DFT results

Task: estimate the r²SCAN ΔSCF on r²SCAN+rVV10 geometries result for a surface O atom (bonded to 2 H and Zn; donating an H bond to F, donating an H bond to O; 0.6 Å above the adsorbate-free surface's top heavy atom) beside reacted ClF3 (split into ClF2 (on O and Zn) and F (on Zn)) on hydroxylated (0001) surface of wurtzite ZnO with 5.6 bridging OH groups per nm² (areal coverage of 0.92 per square nanometer) (remark: its lab check passed, but had no case like this; the slab has an unscreened polarization field; other products may be lower).
Answer: final-state (screening) part of the O 1s shift (relative to the substrate's own line) 1.92 eV